{"compound": "trigonal Sr2H3Br", "space_group": "P-3m1, trigonal", "method": "r²SCAN", "highest Γ-point phonon frequency of the simulation cell [1/cm]": 1066}
{"compound": "triclinic BeInAlTeSe3", "space_group": "P1, triclinic", "method": "r2SCAN+D3(BJ)-ATM", "remark": "without LO-TO splitting", "highest optical phonon frequency at Γ [1/cm]": 469}
{"compound": "rhombohedral lanthanum rhodium germanide La2Rh3Ge", "space_group": "R-3m, rhombohedral", "system": "-1.5% equibiaxial strain in (0001)", "method": "GGA-PBEsol", "cell volume per atom [Å³ per atom]": 18.0}
{"compound": "monoclinic rhenium iron boride Re3FeB4", "space_group": "Pm, monoclinic", "method": "BEEF-vdW", "remark": "doubtful", "heat of formation [eV atom⁻¹]": -0.19}
{"compound": "ScTeBr", "space_group": "C2/m", "method": "LDA", "directional harmonic mean hole mass ⟨1/mh*⟩⁻¹ [m0]": 0.450}
{"compound": "tetragonal CuIn3P2Se2", "space_group": "P-4m2, tetragonal", "method": "PET-OMAD-S (machine-learned potential)", "remark": "without LO-TO splitting", "highest optical phonon frequency at Γ [1/cm]": 325}
{"compound": "PdPt", "space_group": "R-3m", "method": "GGA-PBEsol", "cell volume per atom [Å³ per atom]": 14.8}
{"compound": "hexagonal titanium vanadium carbide TiVC2", "space_group": "P6_3/mmc, hexagonal", "method": "BLYP", "cell volume per atom [Å³ per atom]": 9.9}
{"compound": "tetragonal Cs2NbO3F", "space_group": "I4mm, tetragonal", "method": "r2SCAN+D3(BJ)-ATM", "directional harmonic mean hole mass ⟨1/mh*⟩⁻¹ [m0]": 1.689}
{"compound": "rhombohedral calcium palladium selenide Ca2PdSe", "space_group": "R-3m, rhombohedral", "method": "LDA", "theoretical Eg^dir [eV]": 0.424}
{"compound": "zinc-blende MnN", "method": "r2SCAN+rVV10", "cell volume per atom [Å³ per atom]": 9.4}
{"compound": "trigonal In4PSb3", "space_group": "P3m1, trigonal", "method": "SevenNet-0 (machine-learned potential)", "isotropic shear modulus μ (Hill approximation) [GPa]": 11.77, "isotropic Young's modulus in the Voigt–Reuss–Hill (VRH) scheme [GPa]": 31.97, "single-crystal elastic constant C11 [GPa]": 51.86, "single-crystal elastic constant C12 [GPa]": 30.09, "single-crystal elastic constant C13 [GPa]": 28.38, "single-crystal elastic constant C33 [GPa]": 59.99}